Calculated properties

At the transition-state theory on ωB97M-V//r2SCAN+rVV10 level, HfCl4 adsorbed on a full inhibitor layer of phenylphosphonic acid (bound by PhPO3H2 + OH* → PC6H5O3* + H* + H2O; 3.3 per nm²), less one molecule per cell, on a-HfO2 slab with 6.7 surface OH per nm² (simulation cell cross-section 1.19 nm²) (remark: not checked against measurements; one patch of a glass that a learned potential made; with estimated vibrations) shows a Arrhenius activation energy of molecular desorption (250 °C) of 1.74 eV, a log10 of the rate constant of molecular desorption in s⁻¹ (150 °C) of -3.0, a log10 of the rate constant of molecular desorption in s⁻¹ (250 °C) of 1.0 and a log10 of the rate constant of molecular desorption in s⁻¹ (350 °C) of 3.7.